Calculated properties

amorphous-phase InGaZnO4, Zn atom (bonded to 4 O; 3.81 Å from the defect) at an O vacancy with one H 2.6 Å away (charge -1; as H on metal; the missing O was bonded to 1 In, 1 Ga and 1 Zn; the metals nearest to the vacant site are In at 1.5 Å, Ga at 1.6 Å, Ga at 2.6 Å, Ga at 3.5 Å and Ga at 3.6 Å); LAK on r2SCAN geometries (remark: such values missed their lab check; a learned potential made the glass; the structure isn't a minimum in HSE06; metals trap two of the electrons, and in HSE06 such forms are almost never as stable as charge +1); quadrupole coupling C_Q of ⁶⁷Zn -28.0 MHz
amorphous In-Ga-Zn oxide (In:Ga:Zn = 4:2:3), Zn atom (bonded to 4 O; 3.59 Å from the defect) at an O vacancy (charge +2; the missing O was bonded to 4 In; nearest metals In at 2.3 Å, In at 2.5 Å, In at 2.6 Å, Zn at 3.2 Å and In at 3.4 Å); LAK on r2SCAN geometries (remark: such values missed their lab check; a learned potential made the glass); quadrupole coupling C_Q of ⁶⁷Zn -18.1 MHz
amorphous 1:1:2 indium-gallium-zinc oxide, Zn atom (bonded to 4 O and 1 H; to 4 O without the defect; 1.74 Å from the defect) at an O vacancy holding two H (charge +2; as one H on metal and a hydroxyl; the missing O was bonded to 1 In, 1 Ga and 2 Zn; nearest metals Zn at 2.0 Å, Zn at 2.0 Å, In at 2.2 Å, Ga at 2.4 Å and Zn at 3.4 Å); LAK on r2SCAN geometries (remark: such values missed their lab check; a learned potential made the glass); quadrupole coupling C_Q of ⁶⁷Zn 10.2 MHz
amorphous 1:3:6 indium-gallium-zinc oxide, Zn atom (bonded to 5 O at 1.94 to 2.22 Å), quenched, defect-free, sample ID 7; HSE06 on r2SCAN geometries (remark: such values missed their lab check; a learned potential made the glass); quadrupole coupling C_Q of ⁶⁷Zn -17.0 MHz